Relaxed structures from a DFT study of these cases:
- N on O's site with added H near the interface of amorphous Al2O3 on amorphous InGaZnO4
- N on O's site near the interface of amorphous Al2O3 on amorphous InGaZnO4

They can include metastable forms and reference structures, such as a clean host or a free molecule. Learned potentials proposed many of the starting structures, and made any amorphous part.

A periodic cell (Al52Ga20HIn20NO157Zn20), relaxed in HSE06:
271
Lattice="11 0 0 0 11 0 0 0 25.6374" pbc="T T T"
O 7.536 9.455 0.164
O 0.239 9.87 0.152
Ga 8.296 3.709 0.283
In 2.541 3.904 0.498
Zn 6.89 0.222 0.634
O 5.666 7.178 0.604
Zn 3.51 0.601 0.682
In 9.37 9.029 0.949
Ga 5.669 5.281 0.988
O 8.979 5.281 1.047
In 3.539 7.455 1.014
O 5.793 3.209 1.143
O 1.373 7.686 1.083
In 10.95 6.09 1.156
O 3.82 5.348 1.266
O 0.347 0.907 1.639
O 9.042 2.638 1.613
Zn 10.954 2.845 1.595
O 3.29 9.89 1.614
O 2.955 2.194 1.733
Zn 1.425 9.627 1.739
O 0.927 4.404 2.193
O 5.825 0.356 2.309
O 9.662 7.521 2.426
O 8.75 10.461 2.432
Ga 5.806 2.166 2.587
O 6.361 5.546 2.752
Zn 8.459 5.767 2.906
Ga 10.32 0.213 2.958
O 4.217 7.671 2.99
O 0.427 9.714 3.439
Ga 2.778 2.106 3.547
In 4.197 9.823 3.457
Zn 8.911 2.834 3.55
O 1.011 6.667 3.658
Zn 4.885 4.748 3.842
O 7.152 2.122 3.868
O 4.563 2.742 3.868
Ga 10.735 7.96 3.859
Ga 1.28 4.83 4.005
In 6.067 7.316 4.047
In 7.286 10.955 4.017
O 9.447 4.562 4.172
Zn 2.83 7.099 4.205
O 6.031 9.349 4.194
O 10.035 1.325 4.343
O 3.007 0.436 4.364
O 1.51 2.984 4.539
O 3.149 5.185 4.558
O 7.942 6.842 4.805
O 2.911 8.833 5.067
Zn 1.522 10.17 5.07
O 6.251 4.352 5.327
Ga 5.715 2.607 5.494
O 10.542 8.212 5.634
O 8.361 10.191 5.664
O 6.065 0.814 5.781
In 8.369 4.926 5.901
O 5.138 6.951 5.879
Zn 0.047 3.26 6.004
O 0.892 5.057 5.957
Zn 3.902 0.762 6.131
In 9.729 0.619 6.304
In 8.572 8.156 6.375
O 9.283 2.779 6.551
In 2.768 4.23 6.566
N 4.138 2.643 6.717
Zn 0.246 6.704 6.747
O 0.657 10.807 6.67
In 3.825 8.143 6.881
Zn 5.667 5.419 6.965
O 4.325 10.225 7.149
O 9.364 6.323 7.275
In 6.681 10.723 7.475
O 1.692 7.827 7.581
O 1.177 3.021 7.702
O 7.29 4.565 7.693
H 1.425 2.094 7.799
O 7.169 8.694 7.767
O 3.907 5.465 7.869
Ga 0.857 9.477 7.94
O 8.631 0.543 8.084
In 8.151 2.666 8.405
Ga 4.539 2.422 8.548
O 6.274 1.818 8.598
O 10.262 9.175 8.814
O 4.248 8.309 8.946
Zn 8.35 5.665 8.976
Ga 4.037 10.223 9.009
O 3.607 1.028 9.321
O 2.087 9.864 9.298
O 5.899 10.348 9.507
O 9.271 3.936 9.557
Ga 4.501 5.439 9.64
Zn 2.361 7.804 9.617
O 0.135 1.266 9.713
O 6.181 6.141 9.73
In 6.408 8.211 9.664
In 0.189 3.347 9.866
In 9.576 10.954 9.942
O 4.454 3.588 10.028
Zn 1.879 0.579 10.182
O 1.871 4.324 10.309
O 8.556 7.111 10.281
Ga 10.171 7.991 10.3
Zn 6.289 1.018 10.469
O 8.192 1.378 10.594
O 0.761 7.147 10.574
O 3.504 6.549 10.774
Ga 3.066 3.204 11.268
O 9.852 9.465 11.423
O 2.213 1.645 11.739
O 5.951 8.733 11.701
In 1.765 5.801 11.905
Zn 7.686 6.267 11.924
O 3.407 9.4 11.932
In 8.945 2.623 11.998
O 10.788 3.547 12.035
Ga 4.397 7.652 12.015
O 5.376 1.241 12.159
O 8.083 4.485 12.467
Zn 5.038 10.37 12.469
O 3.162 4.359 12.645
O 5.791 6.564 12.841
O 10.177 1.057 12.959
Ga 1.01 1.319 13.109
O 8.336 7.742 13.248
Ga 9.761 8.957 13.197
Ga 2.25 9.084 13.341
O 3.15 7.268 13.404
Zn 4.643 5.101 13.5
O 0.523 8.247 13.499
O 0.559 5.566 13.606
Ga 5.953 2.023 13.687
Ga 6.597 8.156 13.72
O 7.822 2.148 13.841
Al 10.937 3.955 13.758
O 1.588 10.775 13.916
O 5.924 3.792 14.076
O 6.185 9.98 14.086
Al 7.75 4.095 14.151
O 1.028 2.697 14.31
Al 0.601 6.921 14.692
O 9.509 9.877 14.741
O 9.494 3.887 14.826
In 9.329 0.965 14.9
O 7.452 5.566 15.149
O 3.103 9.168 15.087
O 5.303 1.384 15.328
O 4.136 5.689 15.418
Al 3.626 7.466 15.362
O 5.712 7.58 15.388
Al 6.156 10.836 15.63
O 1.966 6.703 15.725
O 10.21 7.176 15.704
Al 1.975 10.412 15.662
O 3.08 3.377 15.874
Al 5.817 5.72 15.956
Al 1.398 2.536 16.092
Al 2.503 5.022 16.148
Al 8.638 6.466 16.138
O 7.766 0.278 16.224
Al 9.857 8.915 16.212
O 2.224 0.995 16.288
O 10.547 1.876 16.41
Al 4.614 2.721 16.401
O 0.715 4.251 16.439
O 0.522 9.616 16.382
O 8.2 8.197 16.458
Al 9.868 3.574 16.673
O 5.74 4.071 16.817
O 5.529 9.745 16.849
Al 6.517 8.209 16.981
O 8.074 2.77 17.205
O 8.927 5.098 17.245
O 3.907 7.666 17.324
O 6.651 6.358 17.461
Al 7.287 4.271 17.65
O 2.736 10.167 17.684
Al 7.873 1.126 17.769
O 4.308 1.879 17.908
O 2.598 5.209 17.909
Al 4.185 9.298 17.872
Al 2.642 1.039 18.133
O 1.533 2.505 18.113
Al 1.01 9.56 18.086
Al 2.731 6.867 18.383
O 10.283 3.45 18.529
Al 1.116 4.295 18.478
O 10.151 9.048 18.467
O 1.364 7.933 18.597
O 6.489 0.521 18.68
O 9.322 0.769 18.713
Al 10.889 1.762 18.7
O 0.091 5.724 18.845
O 6.728 8.475 18.76
O 0.839 0.151 18.855
Al 9.452 5.004 19.215
Al 7.2 6.761 19.189
Al 10.678 7.396 19.26
O 7.458 4.687 19.362
O 8.932 6.799 19.363
Al 5.103 1.479 19.469
O 4.543 9.329 19.647
Al 9.473 10.26 19.616
Al 6.374 9.955 19.806
O 3.341 0.854 19.876
O 3.463 6.737 19.98
O 1.826 4.247 20.3
O 5.947 6.362 20.384
O 0.42 1.86 20.487
O 5.95 2.777 20.453
O 7.996 10.157 20.503
Al 0.954 0.149 20.726
Al 6.137 4.59 20.783
Al 4.848 7.747 20.753
O 2.057 9.726 20.839
O 5.559 0.329 20.895
O 9.773 4.665 20.939
Al 3.74 10.441 20.946
Al 2.926 5.436 21.032
O 0.101 7.43 20.982
O 10.433 10.296 21.055
Al 1.284 3.004 21.429
O 6.199 8.77 21.468
O 4.348 4.54 21.635
Al 1.657 8.131 21.744
Al 6.572 1.647 21.802
Al 0.063 5.737 21.789
O 3.608 8.25 21.999
O 1.827 6.259 22.145
Al 7.586 9.611 22.13
O 8.234 2.323 22.223
O 7.171 4.822 22.293
Al 8.854 4.171 22.372
O 0.975 0.39 22.543
O 2.658 2.42 22.466
O 0.457 3.969 22.625
O 3.844 10.921 22.747
Al 10.587 10.182 22.848
Al 4.105 3.329 22.901
O 6.989 0.096 23.012
O 9.043 9.043 22.978
O 5.577 2.366 23.118
O 9.778 5.895 23.065
O 0.741 8.793 23.238
Al 2.441 0.83 23.287
O 5.023 6.445 23.593
Al 4.132 7.907 23.613
Al 6.564 5.737 23.681
Al 9.269 7.418 23.722
Al 5.329 10.832 23.714
Al 8.661 1.686 23.832
O 9.957 0.502 24.145
O 9.296 3.509 24.171
O 7.571 7.135 24.165
O 5.336 9.125 24.22
Al 0.079 3.918 24.304
O 4.015 3.43 24.673
O 2.814 8.035 24.743
O 2.13 0.54 24.953
Al 5.687 2.62 25.001
Al 1.015 8.342 24.965
O 6.672 4.585 25.068
Al 6.526 8.197 25.142
O 5.163 0.797 25.212
O 7.479 1.945 25.156
O 0.982 5.105 25.221
O 10.255 7.608 25.185
O 0.548 2.553 25.306
Al 0.403 0.718 25.427

A periodic cell (Al52Ga20HIn20NO157Zn20, charge +5, net moment 1 μB), relaxed in HSE06:
271
Lattice="11 0 0 0 11 0 0 0 25.6374" pbc="T T T"
Ga 8.364 3.677 0.121
O 0.317 10.167 0.074
O 7.47 9.475 0.209
In 2.594 3.79 0.485
Zn 3.605 0.484 0.642
O 5.655 7.099 0.64
Zn 6.872 0.27 0.747
In 9.383 9.315 0.885
Ga 5.68 5.184 0.998
O 9.014 5.29 0.997
In 3.543 7.53 1.009
O 5.815 3.177 1.144
In 10.869 6.296 1.058
O 1.344 7.867 1.091
Zn 10.973 2.504 1.29
O 3.808 5.243 1.437
O 9.12 2.664 1.505
O 3.28 9.807 1.586
Zn 1.363 9.881 1.758
O 3.426 2.066 1.887
O 1.299 3.616 2.251
O 8.764 10.729 2.349
O 5.722 0.349 2.406
O 0.761 0.925 2.35
Zn 8.104 6.182 2.434
O 9.366 7.704 2.364
Ga 5.34 2.167 2.573
O 6.319 5.537 2.8
O 4.052 7.521 3.04
Ga 10.283 0.205 3.224
Ga 2.15 1.884 3.248
O 0.612 6.401 3.221
Zn 4.122 4.764 3.338
Zn 8.887 2.882 3.361
In 4.155 9.827 3.439
O 0.25 9.586 3.495
O 7.184 2.128 3.74
Ga 0.899 4.597 3.767
Ga 10.506 7.853 3.8
Zn 2.385 7.117 3.942
In 7.199 10.921 3.988
O 4.779 3.089 4.099
In 5.857 7.188 4.169
O 5.952 9.259 4.211
O 2.928 0.46 4.33
O 10.017 4.264 4.373
O 2.596 5.261 4.533
O 9.898 1.355 4.569
O 1.531 2.914 4.734
O 7.807 6.737 4.869
O 2.675 8.793 4.862
Zn 1.448 10.248 5.006
Ga 6.25 2.673 5.271
O 8.467 10.025 5.446
Zn 10.808 2.877 5.626
O 10.45 7.649 5.59
O 5.937 0.885 5.744
In 8.607 5.058 5.787
Zn 3.898 0.886 6.036
O 4.93 7.027 6.029
In 2.633 4.024 6.285
O 4.905 4.309 6.26
O 7.494 3.445 6.403
In 8.542 8.127 6.369
In 9.673 0.357 6.48
In 3.492 8.343 6.684
O 0.574 10.549 6.662
Zn 0.183 6.397 6.995
O 0.763 4.528 7.075
O 3.325 2.317 7.185
O 9.98 2.318 7.227
O 4.228 10.31 7.188
N 5.083 4.795 7.378
O 9.147 6.21 7.45
In 6.374 10.739 7.543
O 1.574 7.702 7.581
Zn 5.779 7.112 7.733
O 7.096 8.621 7.796
O 4.02 5.024 7.992
Ga 0.8 9.371 8.032
O 8.332 0.342 8.084
In 7.959 2.488 8.35
O 5.939 1.815 8.577
In 0.192 3.154 8.744
O 4.213 8.171 8.681
Ga 3.951 2.386 8.921
O 10.169 9.121 8.857
Ga 3.98 10.053 9.099
Zn 8.457 5.639 9.225
O 6.355 6.269 9.411
O 2.053 9.717 9.354
O 9.192 3.841 9.461
Zn 2.396 7.581 9.475
O 2.118 3.243 9.594
O 3.682 0.775 9.724
O 0.06 1.223 9.68
O 5.88 10.176 9.674
In 6.849 8.346 10.03
In 9.486 10.968 9.964
Zn 1.793 0.524 10.227
O 4.815 3.637 10.236
Zn 6.169 1.042 10.435
Ga 4.996 5.484 10.448
Ga 10.246 8.033 10.4
O 8.122 1.46 10.513
O 0.757 7.043 10.549
O 8.598 7.162 10.484
O 3.52 6.616 10.735
H 4.84 3.172 11.088
Ga 1.905 3.202 11.444
O 9.919 9.512 11.485
In 9.224 2.792 11.661
O 2.068 1.452 11.895
O 0.14 3.725 11.98
O 3.479 9.394 11.998
O 5.62 6.024 12.135
Ga 4.417 7.656 12.068
O 6.039 8.613 12.053
O 5.362 1.314 12.166
In 1.708 6.164 12.172
O 2.889 4.455 12.327
Zn 7.75 6.286 12.263
O 8.327 4.494 12.446
Zn 4.976 10.484 12.563
O 10.105 1.232 12.907
Ga 0.91 1.191 13.254
O 8.379 7.835 13.332
Ga 9.873 9.013 13.265
O 3.197 7.236 13.415
Ga 2.287 9.125 13.397
Zn 4.395 4.88 13.45
O 0.593 8.161 13.488
Ga 5.988 2.048 13.699
Al 10.988 3.964 13.814
O 0.551 5.596 13.804
O 7.81 2.201 13.857
O 5.926 3.864 13.948
Ga 6.791 8.54 13.911
O 1.472 10.673 14.028
Al 7.828 4.039 14.098
O 6.262 10.272 14.131
O 1.048 2.673 14.328
O 9.559 9.977 14.749
O 9.533 3.842 14.836
In 9.274 1.091 14.9
Al 0.577 6.962 14.873
O 7.507 5.601 15.004
O 3.154 9.182 15.086
O 5.721 7.627 15.21
O 4.165 5.695 15.331
O 5.317 1.488 15.36
Al 3.683 7.484 15.377
Al 6.18 10.989 15.744
O 3.083 3.418 15.836
Al 5.875 5.677 15.808
O 2.019 6.758 15.79
O 10.174 7.257 15.812
Al 2.006 10.396 15.755
Al 1.395 2.546 16.118
Al 2.499 5.044 16.163
Al 8.573 6.518 16.156
O 7.823 0.305 16.285
O 2.244 1.016 16.294
O 8.122 8.306 16.325
Al 9.819 9.008 16.271
O 10.564 1.9 16.441
Al 4.608 2.783 16.407
O 0.531 9.603 16.406
O 0.729 4.278 16.465
Al 9.886 3.601 16.705
O 5.79 4.104 16.755
O 5.512 9.777 16.811
Al 6.476 8.238 16.942
O 8.107 2.785 17.229
O 8.93 5.118 17.209
O 6.723 6.406 17.324
O 3.989 7.68 17.298
Al 7.32 4.28 17.635
O 2.729 10.165 17.655
Al 7.922 1.161 17.817
O 4.3 1.925 17.891
O 2.626 5.23 17.909
Al 4.194 9.326 17.863
Al 2.648 1.063 18.133
O 1.54 2.522 18.133
Al 1 9.574 18.106
Al 2.756 6.897 18.347
Al 1.144 4.321 18.502
O 10.139 9.069 18.452
O 10.29 3.477 18.59
O 1.387 7.959 18.625
O 6.494 0.535 18.655
Al 10.914 1.791 18.743
O 6.728 8.488 18.714
O 9.35 0.811 18.78
O 0.863 0.164 18.894
O 0.109 5.729 18.914
Al 7.223 6.782 19.14
O 7.47 4.729 19.341
Al 9.469 5.022 19.296
Al 10.7 7.405 19.288
Al 5.1 1.501 19.417
O 8.95 6.821 19.36
O 4.556 9.359 19.627
Al 9.498 10.277 19.616
Al 6.4 9.97 19.77
O 3.383 0.85 19.851
O 3.494 6.773 19.934
O 1.891 4.261 20.268
O 5.967 6.401 20.335
O 5.911 2.836 20.376
O 8.021 10.122 20.489
O 0.474 1.872 20.565
Al 6.116 4.647 20.74
Al 4.852 7.763 20.711
Al 0.983 0.182 20.765
O 5.605 0.362 20.88
Al 3.8 10.455 20.935
Al 2.962 5.474 20.987
O 0.124 7.464 21.013
O 2.095 9.81 20.953
O 10.479 10.32 21.049
O 9.731 4.722 21.081
Al 1.38 3.051 21.426
O 6.172 8.787 21.443
O 4.381 4.593 21.615
Al 6.469 1.734 21.692
Al 1.707 8.135 21.758
Al 0.136 5.763 21.866
O 3.64 8.237 21.991
O 1.905 6.299 22.122
Al 7.595 9.517 22.081
O 8.157 2.19 22.159
Al 8.734 3.927 22.309
O 7.157 4.782 22.262
O 2.775 2.404 22.378
O 0.638 4.036 22.634
O 3.955 10.879 22.737
O 0.981 0.417 22.801
Al 10.504 10.007 22.767
Al 4.143 3.395 22.887
O 9.035 8.888 22.88
O 5.593 2.387 23.104
O 7.062 10.987 23.083
Al 2.625 0.864 23.237
O 0.768 8.807 23.249
O 10.212 5.986 23.369
O 5.051 6.387 23.636
Al 4.147 7.838 23.598
Al 8.33 1.231 23.673
Al 6.598 5.691 23.679
Al 9.326 7.385 23.797
Al 5.389 10.73 23.756
O 9.789 0.295 23.922
O 9.238 3.686 24.053
Al 10.985 4.12 24.228
O 7.624 7.064 24.224
O 5.349 9.038 24.246
Al 0.476 0.728 24.625
O 4.04 3.452 24.672
O 2.825 8.013 24.737
O 2.293 0.758 24.923
O 0.369 2.463 25.049
Al 5.729 2.613 24.994
Al 1.062 8.5 24.985
O 7.509 1.9 25.109
O 6.681 4.528 25.059
O 5.232 0.764 25.202
Al 6.545 8.136 25.184
O 10.245 7.843 25.255
O 0.939 4.98 25.471

A periodic cell (Al52Ga20In20O158Zn20), relaxed in r2SCAN:
270
Lattice="11 0 0 0 11 0 0 0 25.6374" pbc="T T T"
O 0.332 10.091 0.082
Ga 8.322 3.686 0.206
O 7.496 9.53 0.177
In 2.524 3.864 0.484
O 5.634 7.128 0.638
Zn 3.589 0.548 0.713
Zn 7.007 0.324 0.886
In 9.392 9.248 0.937
Ga 5.648 5.209 1.008
O 5.767 3.185 1.143
O 8.923 5.289 1.069
In 3.514 7.524 1.064
O 1.324 7.788 1.109
In 10.904 6.136 1.176
Zn 10.935 2.586 1.446
O 3.764 5.303 1.39
O 9.046 2.628 1.579
O 3.235 9.838 1.603
O 3.167 2.199 1.756
Zn 1.322 9.791 1.828
O 0.9 4.199 2.031
O 8.689 10.772 2.337
O 5.718 0.411 2.427
O 0.718 1.025 2.398
O 9.369 7.688 2.352
Zn 8.111 6.076 2.64
Ga 5.501 2.241 2.664
O 6.162 5.458 2.831
O 4.056 7.565 3.093
Ga 10.22 0.27 3.228
Ga 2.248 1.834 3.315
Zn 4.194 4.812 3.356
O 0.56 6.554 3.421
Zn 8.841 2.948 3.459
O 0.175 9.633 3.504
In 4.154 9.817 3.468
O 7.073 2.303 3.833
Ga 0.869 4.707 3.807
Ga 10.329 7.914 3.917
O 4.521 2.982 4.026
Zn 2.348 7.197 3.987
O 5.976 9.274 4.202
In 7.169 10.97 4.153
O 2.902 0.425 4.346
In 5.893 7.191 4.274
O 9.996 4.31 4.403
O 2.639 5.331 4.484
O 9.789 1.409 4.581
O 1.504 3.005 4.555
O 7.937 6.667 4.568
O 2.678 8.841 4.918
Zn 1.38 10.233 5.033
Ga 6.084 2.76 5.43
O 8.51 9.998 5.519
Zn 10.871 2.925 5.61
O 10.436 7.813 5.718
O 5.864 0.919 5.778
In 8.535 5.107 5.79
O 5.027 4.279 6.013
Zn 3.803 0.885 6.089
In 2.79 4.152 6.239
O 5.1 7.129 6.184
O 7.568 3.401 6.425
In 9.631 0.433 6.543
In 3.556 8.35 6.724
O 0.552 10.595 6.694
O 0.808 4.588 6.941
Zn 0.187 6.412 6.901
In 8.694 8.319 6.855
O 3.094 2.322 7.088
O 10.075 2.362 7.215
O 4.156 10.34 7.243
O 5.327 4.689 7.367
O 9.088 6.248 7.446
O 1.63 7.644 7.538
In 6.207 10.917 7.757
O 4.047 4.705 8.042
Zn 5.752 7.165 8.031
O 6.997 8.768 8.027
Ga 0.775 9.282 7.95
O 8.226 0.493 8.088
In 7.907 2.604 8.385
O 5.807 1.951 8.509
O 10.12 8.795 8.598
In 0.196 3.299 8.678
Ga 3.829 2.629 8.822
O 4.106 8.21 8.778
Zn 8.334 5.712 9.203
Ga 3.763 10.145 9.177
O 9.276 3.998 9.403
O 6.381 5.941 9.362
Zn 2.404 7.438 9.443
O 1.855 9.741 9.371
O 3.327 0.94 9.48
O 2.033 3.447 9.58
O 10.694 1.403 9.901
O 5.529 10.374 9.897
Zn 1.487 0.612 10.058
In 7.244 9.034 10.231
In 9.097 0.062 10.292
Ga 10.29 8 10.314
O 4.63 3.443 10.414
Ga 5.011 5.219 10.369
Zn 5.86 1.834 10.547
O 7.864 1.886 10.511
O 0.779 6.931 10.495
O 8.617 7.18 10.495
O 3.522 6.409 10.709
In 9.409 2.95 11.409
Ga 2.104 3.181 11.406
O 10.356 9.439 11.482
O 2.039 1.408 11.782
O 3.453 9.263 11.812
Ga 4.466 7.53 11.927
O 0.273 3.767 11.982
Zn 5.024 10.422 12.001
O 5.669 5.945 12.073
Zn 7.748 6.267 12.101
O 6.029 8.584 12.063
In 1.71 6.087 12.155
O 5.281 1.244 12.284
O 2.849 4.383 12.542
O 8.414 4.497 12.453
O 10.073 1.236 12.82
Ga 0.89 1.133 13.131
Ga 9.977 8.91 13.184
Zn 4.518 4.789 13.3
O 8.431 7.789 13.291
Ga 2.369 9.079 13.297
O 3.289 7.209 13.383
O 0.698 8.084 13.528
Ga 6.001 1.959 13.747
Al 0.049 3.907 13.79
Ga 6.831 8.539 13.834
O 0.609 5.536 13.877
O 1.523 10.638 13.94
O 7.804 2.153 13.988
O 5.973 3.816 14.006
Al 7.892 3.98 14.066
O 6.474 10.271 14.135
O 1.036 2.553 14.319
O 9.638 9.914 14.666
In 9.324 1.026 14.838
O 9.597 3.779 14.838
Al 0.654 6.92 14.901
O 7.578 5.531 15.015
O 3.194 9.147 15.048
O 5.772 7.579 15.175
O 4.203 5.641 15.305
Al 3.754 7.44 15.282
O 5.392 1.416 15.444
Al 5.916 5.596 15.733
Al 2.034 10.362 15.659
Al 6.303 10.923 15.729
O 3.127 3.344 15.826
O 2.097 6.732 15.824
O 10.241 7.222 15.838
Al 1.444 2.484 16.086
Al 2.59 4.996 16.12
Al 8.63 6.479 16.137
Al 9.847 8.991 16.203
O 7.95 0.21 16.331
O 2.288 0.952 16.283
O 8.17 8.259 16.322
Al 4.656 2.725 16.413
O 0.565 9.598 16.377
O 10.608 1.831 16.479
O 0.79 4.221 16.454
Al 9.927 3.546 16.674
O 5.804 4.065 16.764
O 5.569 9.739 16.794
Al 6.501 8.177 16.896
O 8.131 2.753 17.239
O 8.979 5.076 17.209
O 6.756 6.354 17.301
O 4.07 7.642 17.291
Al 7.338 4.26 17.613
O 2.785 10.13 17.675
Al 7.971 1.125 17.82
Al 4.251 9.289 17.843
O 4.329 1.905 17.918
O 2.695 5.173 17.889
Al 2.693 1.015 18.129
O 1.597 2.477 18.126
Al 1.051 9.552 18.071
Al 2.804 6.858 18.293
O 10.343 3.44 18.547
Al 1.185 4.281 18.451
O 10.188 9.053 18.451
O 6.528 0.507 18.646
O 1.43 7.925 18.562
Al 10.95 1.747 18.689
O 6.763 8.458 18.69
O 9.38 0.787 18.813
O 0.152 5.711 18.831
O 0.902 0.128 18.882
Al 7.244 6.748 19.111
Al 9.507 4.992 19.205
Al 10.737 7.384 19.22
O 7.48 4.719 19.319
O 8.982 6.797 19.302
Al 5.144 1.483 19.436
O 4.59 9.332 19.628
Al 9.525 10.236 19.622
Al 6.429 9.937 19.753
O 3.411 0.832 19.87
O 3.481 6.755 19.93
O 1.873 4.239 20.264
O 5.974 6.385 20.312
O 5.957 2.818 20.39
O 0.488 1.835 20.537
O 8.042 10.088 20.492
Al 6.152 4.631 20.744
Al 4.857 7.735 20.725
Al 1.003 0.154 20.761
O 5.65 0.347 20.875
O 0.149 7.455 20.947
O 2.12 9.782 20.943
Al 3.832 10.438 20.939
O 9.775 4.664 20.951
Al 2.947 5.452 20.981
O 10.499 10.292 21.058
Al 1.337 3.034 21.42
O 6.185 8.765 21.457
O 4.378 4.569 21.587
Al 6.53 1.725 21.733
Al 0.071 5.756 21.798
Al 1.704 8.112 21.758
O 3.633 8.199 22
O 1.852 6.245 22.121
Al 7.584 9.548 22.107
O 8.195 2.285 22.203
O 7.176 4.831 22.267
O 2.741 2.411 22.391
Al 8.839 4.121 22.381
O 0.507 3.969 22.623
O 3.981 10.883 22.73
O 0.99 0.388 22.792
Al 10.516 10.018 22.791
Al 4.136 3.393 22.89
O 9.024 8.928 22.908
O 7.07 0.056 23.07
O 5.585 2.384 23.1
O 9.829 5.944 23.069
Al 2.629 0.846 23.238
O 0.755 8.763 23.237
O 5.008 6.363 23.587
Al 4.145 7.84 23.625
Al 8.384 1.33 23.713
Al 6.573 5.711 23.695
Al 9.256 7.386 23.791
Al 5.399 10.764 23.806
O 9.817 0.329 23.945
O 9.264 3.637 24.143
O 7.563 7.105 24.242
O 5.355 9.052 24.238
Al 0.032 3.901 24.283
Al 0.509 0.659 24.718
O 4.017 3.463 24.658
O 2.812 8.005 24.741
O 2.315 0.674 24.912
Al 5.691 2.608 25.018
Al 1.032 8.403 24.998
O 7.493 1.917 25.142
O 6.655 4.537 25.054
O 5.213 0.785 25.235
O 0.409 2.388 25.174
O 0.94 5.06 25.225
O 10.257 7.727 25.212
Al 6.542 8.19 25.238
